Simulation summary

Q: What does r2SCAN meta-GGA give for tetragonal YOCl (remark: without LO-TO splitting)?
A: The highest Γ-point phonon frequency is 524 cm^-1.